oxygen-vacancy–sulfur complex near the interface of an amorphous Al2O3 film on amorphous InGaZnO4, 0.2 Å deep in a-InGaZnO4, measured from interface 1 | HSE06 hybrid DFT (remark: one site in one model) | net spin moment (charge state +3) 1 μB | length of the S atom's shortest bond, to O (charge state +3) 1.556 Å | intrinsic atomic orbital (IAO) charge of the S atom (charge state +3) 0.38 e | largest Hirshfeld spin of one atom, on S (charge state +3) 0.55 μB
gas-phase DEA reaction CHFBrI + e⁻ → CHFI⁻ + Br | PBE0-D3(BJ)//ωB97X-D3(BJ) (remark: not checked against measurements) | thermochemical threshold energy at 0 K 1.31 eV